amorphous SiO2 surface with an OH density of 4.1 nm⁻², reaction C8H18O3P* + H2 → OctPO3H2 + H* at a full inhibitor layer of octylphosphonic acid (bound by OctPO3H2 + OH* → PC8H18O3* + H2O; 4.1 per nm²), surface cell area 1.45 nm²
functional: r²SCAN+rVV10
remark: one patch of a glass that a learned potential made; the reference surface relaxed to a lower form; the slab has a lower form
length of the new H-Si bond in the product: 1.47 Å